m-HfO₂ (001) slab in vacuum (P21/c, 6 cation layers), p(2×1), clean surfaces, 1 Mg on Hf sites plus 1 O vacancy per 53 Å², dopants one cation layer below the surface / one-shot HSE06 on r2SCAN+rVV10 orbitals and geometries (remark: not checked against measurements) / solution energy (taking up rock-salt MgO and giving off monoclinic HfO2) 0.971 eV per Mg